We ran LDA on 4H-GeC (P63mc) (-4.5% uniaxial strain along [0001], other dimensions held) and found that its conduction-band effective mass is 0.34 m0.
When MgCu2SiSSe3 (Cm) (+1.6% biaxial strain in the (001) plane, other dimensions held) is calculated with MS2, the conduction-band effective mass is 0.17 m0.
We ran vdW-DF3-opt2 on K3VTe4 (I-43m) and found that its conduction-band effective mass is 0.65 m0.
We ran TASK on BeCd5Te6 (P3m1) and found that its conduction-band effective mass is 0.15 m0.
We ran LDA on calcite-type indium borate (R-3c) (-1% strain applied along the [1-100] axis) and found that its conduction-band effective mass is 0.47 m0.
We ran PBEsol on LiSb3O4Br2 (Amm2) (+2% biaxial strain parallel to (100), zero out-of-plane strain) and found that its conduction-band effective mass is 0.51 m0.
When WInO4 (P-3m1) ((10-10) plane strained biaxially by -3%) is calculated with r2SCAN, the conduction-band effective mass is 2.01 m0.
We ran HSE06+D3 on SrPbCl6 (R-3m) (on the lattice of SrPtCl6) (remark: doubtful: it relaxed to a cell whose proportions differ from the given one's by over 8%) and found that its conduction-band effective mass is 0.23 m0.
When Sc3GaAl3N7 (R3m) (+2% strain applied along the [1-100] axis) is calculated with PBEsol (remark: doubtful), the conduction-band effective mass is 0.43 m0.
When ordered GeS0.5Se0.5 (Pmn21) ((010) plane strained biaxially by +1.6%) is calculated with LDA (remark: doubtful: it relaxed to a cell whose proportions differ from the given one's by over 8%), the conduction-band effective mass is 0.19 m0.
We ran HSE06 on cesium hexachlorotantalate (F-43m) and found that its conduction-band effective mass is 2.21 m0.
When magnesium orthogermanate (I-42d) (keeping the Mg2SiO4 lattice) is calculated with PBEsol, the conduction-band effective mass is 0.36 m0.
When tetragonal WO3 (P4/ncc) is calculated with PBEsol (remark: doubtful: the cell's symmetry or starting geometry may have kept it from a lower structure), the conduction-band effective mass is 0.24 m0. As measured, WO3 (P21/c) has an electron mass of 0.9 m_e (298 K, approximate value).
We ran r2SCAN on ordered Ga0.375Al0.625P0.125As0.875 (Pm) (+1.6% uniaxial deformation along [001], cell otherwise fixed) (remark: doubtful) and found that its conduction-band effective mass is 0.15 m0.
When CH8N4O4Te (P-1) ((100) plane strained biaxially by +1%) is calculated with rVV10, the conduction-band effective mass is 1.04 m0.
We ran r2SCAN on ordered MgSnTe0.75S0.25Se (P1) (remark: doubtful) and found that its conduction-band effective mass is 0.32 m0.
When Mg2AsBiO6 (R3) (keeping the Mg2ScBiO6 lattice) is calculated with mBJ, the conduction-band effective mass is 0.85 m0.
When CB4Cl6O (R3m) (+1.5% shear strain between [11-20] and [0001]) is calculated with r²SCAN+D3(BJ) (remark: doubtful: two programs disagree under rVV10), the conduction-band effective mass is 2.29 m0.
We ran PBEsol on NaMg2InSe4 (Aem2) and found that its conduction-band effective mass is 0.19 m0.
We ran HSE06+D3(BJ) on C6H12Te2 (P-1) and found that its conduction-band effective mass is 2.73 m0.
We ran rVV10 on CIN (P4/nmm) (remark: doubtful) and found that its conduction-band effective mass is 0.86 m0.
We ran HSE06 on ScCsSe2 (R-3m) and found that its conduction-band effective mass is 0.51 m0.
When phenanthrene (C14H10) (at 1 GPa) is calculated with r²SCAN+D3(BJ) (remark: doubtful), the conduction-band effective mass is 2.44 m0.
We ran HLE16 on Mg2ZnO3 (P21/m) and found that its conduction-band effective mass is 0.44 m0.